{"compound": "Si(110) with a single hydrogen atom chemisorbed on each first-layer silicon atom", "system": "etch step (*Si)SiF3 + HF(g) + HF(g) → *SiH + HF(g) + SiF4(g) (HF breaking the last Si-Si back bond, with a second HF as the proton's relay; once the site has reacted with 2 HF), supercell cross-section 1.25 nm²", "method": "transition-state theory on rev-vdW-DF2//r²SCAN+rVV10", "remark": "r2SCAN+rVV10 missed its lab check on barriers", "log base 10 of the per-second reaction rate constant of the adsorbed species at 25 °C": -15.4, "log base 10 of the per-second reaction rate constant of the adsorbed species at 250 °C": -3.1, "log base 10 of the per-second reaction rate constant of the adsorbed species at 600 °C": 3.6}